DFT results

hexagonal LuIn2GaO6 (P-6m2)
functional: r²SCAN
remark: without LO-TO splitting
highest-frequency Γ mode without LO–TO splitting: 689 cm-1

orthorhombic Ti2N2O (Cmc21)
functional: GGA-PBEsol
electron band mass: 0.92 m₀

rhombohedral BaSrAgZn (R3m)
functional: r²SCAN
ab-plane electron-phonon resistivity at room temperature: 36.64 uOhm cm
e-ph resistivity at room temperature (I ∥ c): 40.26 uOhm cm
e-ph coupling constant: 0.382
electronic mean free path at room temperature: 5.828 nm

cubic LaCd2 (Fd-3m)
functional: GGA-PBEsol
bulk elastic modulus: 59 GPa